First-principles data

SiI3OCH(CH2N(CH3)2)(CH3) adsorbed on Ni/Si-terminated NiSi(111) by detailed balance with unit sticking on rev-vdW-DF2 (remark: this method missed its lab check on binding energies) => log10 of the desorption rate constant in s⁻¹ (200 °C) 1.8, log10 of the desorption rate constant in s⁻¹ (300 °C) 4.9, log10 of the desorption rate constant in s⁻¹ (400 °C) 7.1
amorphous In-Ga-Zn oxide (In:Ga:Zn = 2:1:2), O atom (bonded to 2 In and 2 Zn; 3.08 Å from the defect) at an O vacancy (charge 0; the missing O was bonded to 3 In and 1 Ga; nearest metals Ga at 1.8 Å, In at 2.0 Å, In at 2.4 Å, In at 2.5 Å and Ga at 3.5 Å) by r2SCAN (remark: not checked against measurements; a learned potential made the glass; with the core hole its sign may differ) => initial-state O 1s binding-energy shift (relative to its element's mean in the defect-free film) 0.10 eV, initial-state O 1s binding-energy shift (relative to the same atom without the defect) -0.18 eV
monoclinic ZrO2, carbon on the oxygen site, charge +1, spin 1/2, on the O site with 3 Zr at a mean 2.09 Å, about C1 symmetry, nucleus: O with 3 Zr at 2.05 to 2.13 Å, 2.72 Å from the atom with the most spin by PBEsol on HSE06 geometries (remark: this charge is never the stable one) => isotropic ¹⁷O hyperfine coupling a -9.86 MHz, axial ¹⁷O hyperfine coupling b (A∥ = a + 2b) -6.66 MHz, quadrupole coupling eQVzz/h of ¹⁷O 0.49 MHz, net spin on the atom (in its Voronoi cell) 0.046 electrons
the reaction star-C4* → CCC* + C* on Al/Sc-terminated Al3Sc(111), star-C4: three bare carbon atoms around a fourth by RPBE//rev-vdW-DF2 => activation barrier from the adsorbed reactant 1.94 eV